InSbSe in Cm (at 600 K) was studied in r²SCAN+rVV10, where its median speed (heat carriers along the best direction) equals 1.3 km/s and its median lifetime (heat carriers along the best direction) equals 9.6 ps.
orthorhombic Ag2HgSiS4 in Pmn21 was studied in HSE06 with spin–orbit coupling, where its undoped conductivity over relaxation time (a, 900 K) equals 0.00022 ×10¹⁸ per Ω m s, its undoped conductivity over relaxation time (b, 900 K) equals 0.00013 ×10¹⁸ per Ω m s and its undoped conductivity over relaxation time (c, 900 K) equals 0.00015 ×10¹⁸ per Ω m s.
tetragonal Zr2FeNiSb2 in I-42d (T/K = 600) was studied in r²SCAN, where its median free path (heat carriers) equals 21 nm, its median speed (heat carriers) equals 2.9 km/s and its median lifetime (heat carriers) equals 6.3 ps.
Within r²SCAN+rVV10, monoclinic Tl2PuCl6 in C2/m (remark: has imaginary modes; without LO-TO splitting) is found to have a highest zone-center phonon frequency of 304 cm-1.